{"formula": "Ba3LaRu2O9", "sg": "P63/mmc", "case": "neutral Ag interstitial, 30-atom cell", "xc": "WC", "computed energy gap between occupied and unoccupied states [eV]": 0.000}